Calculated properties

| crystal | symmetry | system | method | off-diagonal share of the phonon thermal conductivity at 300 K (BTE, machine-learned force field, mass of one atomic species changed) [%] | 4ph share of the total scattering rate of heat-carrying phonons at 300 K (phonon BTE with an ML potential, mass substitution on one element) [%] | phonon mean free path at 50% cumulative lattice thermal conductivity at 300 K (BTE, machine-learning potential, one element's mass changed) [nm] | a-axis lattice thermal conductivity at 300 K (BTE, machine-learned potential, atomic mass of one element modified) [W m⁻¹ K⁻¹] | lattice thermal conductivity along the b axis at 300 K from the Boltzmann transport equation using a machine-learning potential with the atomic mass of one element changed [W m⁻¹ K⁻¹] | lattice thermal conductivity along the c axis at 300 K (BTE, machine-learning potential) with the atomic mass of one element changed [W m⁻¹ K⁻¹] |
|---|---|---|---|---|---|---|---|---|---|
| In3GaO6 | Ia-3 | temperature: 300, mass of: Ga, mass: 50.9 | Boltzmann equation in PET-MAD, on a structure that the potential relaxed and DFT didn't, with Ga's mass set to 50.9 | 12.15 | 2.3 | 72.6 | 7.69 | 7.69 | 7.69 |
| MgSc2Te4 | Fd-3m | temperature: 300, mass of: Te, mass: 38.0 | Boltzmann equation in PET-MAD, on a structure that the potential relaxed and DFT didn't, with Te's mass set to 38 | 4.03 | 7.2 | 93.8 | 6.06 | 6.06 | 6.06 |
| MgSc2O4 | Fdd2, #43 | temperature: 300, mass of: Mg, mass: 50.9 | Boltzmann equation in PET-MAD, on a structure that the potential relaxed and DFT didn't, with Mg's mass set to 50.9 | 9.99 | 3.5 | 14.7 | 4.54 | 6.33 | 8.83 |
| Cd4BeSe5 | I-4, #82 | temperature: 300, mass of: Cd, mass: 200.6 | Boltzmann equation in PET-MAD, on a structure that the potential relaxed and DFT didn't, with Cd's mass set to 200.6 | 1.78 | 18.0 | 190.2 | 3.63 | 3.63 | 3.53 |
| AcP | Fm-3m, #225 | temperature: 300, mass of: P, mass: 74.9 | Boltzmann equation in PET-MAD, on a structure that the potential relaxed and DFT didn't, with P's mass set to 74.9 | 0.00 | 14.0 | 128.7 | 27.69 | 27.69 | 27.69 |